First-principles data

1. gas-phase reaction Si(NHEt)(OMe)3 → Si(OMe)3 + NHEt: ωB97M(2)//PBE0-D3(BJ) (remark: not checked against measurements) bond-breaking enthalpy at 298 K 459.7 kJ mol⁻¹
2. neodymium-doped AlN, hexagonal BN-like polymorph with planarity enforced, 8.33% cation-site doping, zero external stress, random alloy modelled by one Al44Nd4N48 SQS: r2SCAN+rVV10 (remark: not checked against measurements) energy difference from the wurtzite phase, E − E_wurtzite 260.5 meV per formula unit
3. the intermediate in the aqueous cleavage of the Mo-O bond of MoO2(OH)-OMoO2OH (a cluster model of MoO3) by H2PO4⁻, 3 further explicit waters, etchant at 1 mol/L, a path on which the metal first binds the new group; at this point: with the bond whole and a new group other than water on the metal: B3LYP-D4/C-PCM Mo–O distance to the leaving group 1.897 Å
4. single Sb atom on unsupported graphene with a six-carbon pore, one hexagon in size, whose 6 pore-edge atoms are substituted by O, landing site, 66 atoms in the sheet supercell: r2SCAN+rVV10 work function of the atom-bearing side 4.18 eV